{"compound": "Si(100)-(2×1), with one NH2 and one H on each dimer, and every NH2 on the same side of the row", "system": "reaction Si-H* + Hf(NEtMe)4 → Si-Hf(NEtMe)3* + HNEtMe (Hf(NEtMe)4 = tetrakis(ethylmethylamido)hafnium), 1.18 nm² cell, gas at 10 Pa", "method": "transition-state theory on optB88-vdW//r2SCAN+rVV10", "remark": "r2SCAN+rVV10 missed its lab check on sticking probabilities; a lower path may exist; crowded by its periodic images; with estimated vibrations", "log₁₀ of the net reaction rate per surface site (s⁻¹) at 150 °C, side reactions ignored": -3.5, "log₁₀ of the net reaction rate per surface site (s⁻¹) at 250 °C, side reactions ignored": -3.8, "log₁₀ of the net reaction rate per surface site (s⁻¹) at 350 °C, side reactions ignored": -4.0, "log₁₀ of the net reaction rate per surface site (s⁻¹) at 450 °C, side reactions ignored": -4.1}
{"compound": "amorphous Si3N4 with 4.3 NH2 and 4.3 NH per nm²", "system": "H2 adsorbed on a full inhibitor layer of butyltrihydroxysilane (bound by Si(nBu)(OH)3 + NH2* → SiC4H11O3* + NH3; 3.4 per nm²), 1.16 nm² cell", "method": "r2SCAN+rVV10", "remark": "one patch of a glass that a learned potential made; the slab has a lower form", "min. d(H···H) between adsorbate and surface [Å]": 2.23, "net charge of the adsorbed molecule by Bader charge analysis [e]": 0.00}
{"compound": "W(110) (clean surface)", "system": "dicarbonyl(methylcyclopentadienyl)(nitrosyl)molybdenum adsorbed on a full inhibitor layer of butanethiol (bound by BuSH → C4H9S* + ½ H2; 6.1 per nm²), less one molecule per cell,, supercell area 1.48 nm², p_gas = 10 Pa", "method": "transition-state theory on rev-vdW-DF2//r2SCAN+rVV10", "remark": "not checked against measurements; it binds more strongly between the inhibitors; the reference layer relaxed to a lower form; with estimated vibrations", "log10 of the equilibrium fractional coverage by the intact molecule at 250 °C, ignoring reactions": -9.5}
{"compound": "a-SiO2 with a surface OH coverage of 4.1 per nm²", "system": "reaction [C2F3O2]* + HfCp(NMe2)3 → NMe2* + [C2F3O2]Hf(C5H5)(NMe2)2 (HfCp(NMe2)3 = (cyclopentadienyl)tris(dimethylamido)hafnium) at a full inhibitor layer of CF3COOH (bound by CF3COOH + OH* → C2O2F3* + H2O; 3.4 per nm²), less one molecule per cell,, 1.45 nm² supercell", "method": "ωB97M-V//r2SCAN+rVV10", "remark": "not checked against measurements; one patch of a glass that a learned potential made; the slab has a lower form", "transition-state energy referenced to the reactants at infinite separation [eV]": 0.52, "energy barrier with respect to the adsorbed state [eV]": 1.42, "ΔE_rxn (separated reactants → adsorbed products) [eV]": -1.58, "reaction energy from the separated reactants to the separated products [eV]": -0.83}
{"compound": "a-HfO2 with a surface OH coverage of 6.7 per nm²", "system": "reaction [C4H9S]* + ZrCp(NMe2)3 → NMe2* + [C4H9S]Zr(C5H5)(NMe2)2 (ZrCp(NMe2)3 = (cyclopentadienyl)tris(dimethylamido)zirconium) at a full inhibitor layer of butanethiol (bound by BuSH + OH* → C4H9S* + H2O; 3.3 per nm²), less one molecule per cell,, 1.19 nm² supercell", "method": "r2SCAN+rVV10", "remark": "not checked against measurements; in the adsorbed product the ligand only bridges to the surface; one patch of a glass that a learned potential made", "ΔE_rxn (separated reactants → adsorbed products) [eV]": -0.52}
{"compound": "TiN(111) with θ(O) = 1 at the next N sites and θ(H) = 1/3 on top of the O", "system": "bis(acetylacetonato)dioxomolybdenum adsorbed, 1.62 nm² supercell", "method": "optB88-vdW//r2SCAN+rVV10", "remark": "not checked against measurements; includes a rearrangement of the surface", "molecular adsorption energy, E(surface + molecule) − E(surface) − E(molecule) [eV]": -1.80}
{"compound": "Ru(0001) (clean surface)", "system": "bis(cyclopentadienyl)cobalt adsorbed on a full inhibitor layer of acetic acid (bound by AcOH → C2H3O2* + ½ H2; 7.6 per nm²), 1.57 nm² supercell", "method": "transition-state theory on optB88-vdW//r2SCAN+rVV10", "remark": "not checked against measurements; with estimated vibrations", "log10[k_des,mol (s⁻¹)] at 150 °C": 12.4}
{"compound": "amorphous MoO3, OH coverage 4.1 nm⁻² (native MoOx model)", "system": "reaction O-H* + Ru(EtCp)(dmpd) → O-Ru(dmpd)* + EtCpH (Ru(EtCp)(dmpd) = (2,4-dimethylpentadienyl)(ethylcyclopentadienyl)ruthenium), 1.46 nm² supercell", "method": "HSE06-D3(BJ)//r2SCAN+rVV10", "remark": "r2SCAN+rVV10 missed its lab check on barriers; a spin crossing wasn't calculated; an approximate top, which may be no true saddle; its electronic state is in doubt; one patch of a glass that a learned potential made; the path was followed in a higher electronic state", "transition-state energy referenced to the reactants at infinite separation [eV]": -0.17}
{"compound": "Mo(110), with half a layer of O in threefold hollows (2×1)", "system": "reaction Hf(NEtMe)4 → C12H31HfN4* + H* (by C-H scission, on the surface's metal atoms; Hf(NEtMe)4 = tetrakis(ethylmethylamido)hafnium), 1.12 nm² cell", "method": "r2SCAN+rVV10", "remark": "crowded by its periodic images; other bonds change too", "partial charge of the reacting C atom at the transition state from Bader analysis [e]": 0.48, "partial charge of the reacting H atom at the transition state from Bader analysis [e]": -0.21}
{"compound": "bare TaN(100) (cubic, distorted)", "system": "tetrakis(dimethylamido)hafnium adsorbed on a full inhibitor layer of ethanol (bound by EtOH → C2H5O* + ½ H2; 7.8 per nm²), less one molecule per cell,, 1.54 nm² supercell", "method": "optB88-vdW//r2SCAN+rVV10", "remark": "not checked against measurements; its electronic state is in doubt; the ideal slab's distortion is peculiar to this cell", "molecular adsorption energy, E(surface + molecule) − E(surface) − E(molecule) [eV]": -0.89}
{"compound": "Cu(110) (clean surface)", "system": "reaction HfCl4 → HfCl3* + Cl* at a full inhibitor layer of butanethiol (bound by BuSH → C4H9S* + ½ H2; 5.6 per nm²), less one molecule per cell,, 1.08 nm² supercell", "method": "r2SCAN+rVV10", "remark": "the inhibitors move aside, over an unknown barrier", "Hf–Cl distance between the reacting atoms in the transition state [Å]": 3.07, "Hf–Cu distance between the reacting atoms in the transition state [Å]": 2.90, "Cl–Cu distance between the reacting atoms in the transition state [Å]": 2.79}
{"compound": "wurtzite CoO(0001) with 5.7 bridging OH per nm² (a model of cobalt's native oxide)", "system": "reaction O-H* + HfCp2Me2 → O-Hf(C5H5)Me2* + CpH (HfCp2Me2 = bis(cyclopentadienyl)dimethylhafnium), 1.40 nm² cell, gas at 10 Pa", "method": "transition-state theory on rev-vdW-DF2//r2SCAN+rVV10", "remark": "this method missed its lab check on sticking probabilities; a lower path may exist; this method nearly closes the oxide's gap; with estimated vibrations", "log₁₀ of the net reaction rate per surface site (s⁻¹) at 150 °C, side reactions ignored": -6.5, "log₁₀ of the net reaction rate per surface site (s⁻¹) at 250 °C, side reactions ignored": -5.5, "log₁₀ of the net reaction rate per surface site (s⁻¹) at 350 °C, side reactions ignored": -4.8, "log₁₀ of the net reaction rate per surface site (s⁻¹) at 450 °C, side reactions ignored": -4.3}
{"compound": "Ir(111) (clean surface)", "system": "bis(ethylcyclopentadienyl)ruthenium adsorbed on a full inhibitor layer of (dimethylamino)trimethylsilane (bound by SiMe3(NMe2) → SiC5H14N* + ½ H2; 1.9 per nm²), less one molecule per cell,, 1.59 nm² supercell", "method": "rev-vdW-DF2//r2SCAN+rVV10", "remark": "not checked against measurements", "molecular adsorption energy, E(surface + molecule) − E(surface) − E(molecule) [eV]": -1.12}
{"compound": "amorphous Ta2O5 with 4.7 OH per nm², carrying the product of Ru(chd)(CO)3 → Ru(chd)(CO)2* + CO", "system": "reaction Ru(chd)(CO)2* + H2 → Ru(chd)(CO)(H2)* + CO, 1.27 nm² cell", "method": "r2SCAN+rVV10", "remark": "not checked against measurements; one patch of a glass that a learned potential made; the precursor's own reaction is doubtful; the slab has a lower form", "ΔE_rxn (separated reactants → adsorbed products) [eV]": 1.14, "reaction energy from the separated reactants to the separated products [eV]": 1.49, "E_des of the gaseous product [eV]": 0.35}